First-principles data

| Compound | Space group | Method | Remark | Formation energy from the elements [eV/atom] |
|---|---|---|---|---|
| Y3AgCd2 | P-3m1 | rev-vdW-DF2 | doubtful: it includes the strain energy of another functional's geometry | -0.37 |
| LaWO4 | C2/c | GGA-PBEsol | - | -2.75 |